Calculated properties

formula & space group & functional & remark & result \\
\hline
Pt$_4$S$_5$Te$_3$ & No. 156 & DFT-LDA & - & energy of formation -0.39 eV per atom \\
Au$_3$TaTe$_4$ & No. 215 & r2SCAN meta-GGA & doubtful: two programs disagree under PBEsol & mean electron mass 0.74 electron masses \\